DFT results

a-SiO2 with a surface OH coverage of 4.1 per nm², reaction O-H* + AlEt3 → O-AlEt2* + C2H6 (AlEt3 = triethylaluminium), in-plane cell area 1.45 nm², pressure of the gas 10 Pa; transition-state theory on optB88-vdW//r²SCAN+rVV10 (remark: r2SCAN+rVV10 missed its lab check on sticking probabilities; one patch of a glass that a learned potential made; the slab has a lower form); log10(net TOF / s⁻¹) at 150 °C, without competing reactions 4.4; log10(net TOF / s⁻¹) at 250 °C, without competing reactions 4.3; log10(net TOF / s⁻¹) at 350 °C, without competing reactions 4.3; log10(net TOF / s⁻¹) at 450 °C, without competing reactions 4.2